Simulation summary

Task: estimate the DFT (PBEsol) result for monoclinic ZrO2, space group P21/c, doped with dysprosium (12.5% of cation sites) and containing 3.12% compensating oxygen vacancies (fully relaxed, single Zr28Dy4O62 SQS) (remark: not checked against measurements).
Answer: shortest edge of the pseudocubic cell 5.176 Å, middle edge of the pseudocubic cell 5.227 Å and longest edge of the pseudocubic cell 5.326 Å

Q: What does r²SCAN+rVV10 give for tetragonal (P42/nmc) Hf0.5Zr0.5O2 with Dy on 6.25% of the cation sites and compensating vacancies on 1.56% of the O sites (stress-free, one quasi-random Hf15Zr15Dy2O63 cell) (remark: not checked against measurements)?
A: The shortest edge of the pseudocubic cell is 5.082 Å, the middle edge of the pseudocubic cell is 5.091 Å and the longest edge of the pseudocubic cell is 5.169 Å.

Task: estimate the DFT-LDA result for monoclinic Hf0.5Zr0.5O2 of space group P21/c doped with La (6.25% of cation sites) and Al (6.25% of cation sites), compensated by vacancies on 3.12% of O sites (fully relaxed, single Hf14Zr14La2Al2O62 SQS) (remark: not checked against measurements).
Answer: shortest edge of the pseudocubic cell 5.073 Å, middle edge of the pseudocubic cell 5.152 Å and longest edge of the pseudocubic cell 5.231 Å

Task: estimate the DFT (PBEsol) result for antipolar orthorhombic (Pbca) Hf0.5Zr0.5O2 with Ti on 18.8% of the cation sites (stress-free, one quasi-random Hf13Zr13Ti6O64 cell) (remark: not checked against measurements).
Answer: shortest edge of the pseudocubic cell 4.946 Å, middle edge of the pseudocubic cell 5.012 Å and longest edge of the pseudocubic cell 5.182 Å

Task: estimate the DFT (PBEsol) result for Y-doped polar orthorhombic ZrO2 (Pca2₁) with Y on 6.25% of cation sites and charge-compensating vacancies on 1.56% of O sites (coherent with the (111) plane of the polar phase at 0% biaxial strain, in its own most stable orientation, one SQS supercell (Zr30Y2O63)) (remark: not checked against measurements).
Answer: shortest edge of the pseudocubic cell 5.067 Å, middle edge of the pseudocubic cell 5.105 Å and longest edge of the pseudocubic cell 5.260 Å

Task: estimate the DFT-LDA result for monoclinic HfO2, space group P21/c, doped with calcium (6.25% of cation sites) and containing 3.12% compensating oxygen vacancies (fully relaxed, single Hf30Ca2O62 SQS) (remark: not checked against measurements).
Answer: shortest edge of the pseudocubic cell 5.077 Å, middle edge of the pseudocubic cell 5.135 Å and longest edge of the pseudocubic cell 5.244 Å

Task: estimate the DFT-LDA result for P42/nmc tetragonal ZrO2, Ga on 6.25% of cation sites, compensating O vacancies on 1.56% of O sites (coherent with the (001) plane of the polar phase at 0% biaxial strain, in its own most stable orientation, one SQS supercell (Zr30Ga2O63)) (remark: not checked against measurements).
Answer: shortest edge of the pseudocubic cell 5.007 Å, middle edge of the pseudocubic cell 5.011 Å and longest edge of the pseudocubic cell 5.197 Å

Q: What does DFT (r2SCAN) give for antipolar orthorhombic (Pbca) Hf0.5Zr0.5O2 with Gd on 6.25% of the cation sites, Sc on 6.25% of the cation sites and compensating vacancies on 3.12% of the O sites (stress-free, one quasi-random Hf14Zr14Gd2Sc2O62 cell) (remark: not checked against measurements)?
A: The shortest edge of the pseudocubic cell is 5.071 Å, the middle edge of the pseudocubic cell is 5.114 Å and the longest edge of the pseudocubic cell is 5.241 Å.